When In3Ga5Al2As2Sb8 (Pm) is calculated with N12, the energy of mixing from In4AlAsSb4 and Ga4AlAsSb4 in the R3m structure is 19.72 meV/atom.